DFT results

According to r2SCAN+rVV10, Zn3Sn2Ge5P6 in I-43m has a binding energy of a hydrogen-like donor of 13.9 meV, an orbital radius of a hydrogen-like donor of 38.8 Å and a static permittivity that screens a point charge of 13.3.